Fe2TaAl in P4/mmm, No. 123 | hybrid DFT (HSE06) | calculated Eg 1.10 eV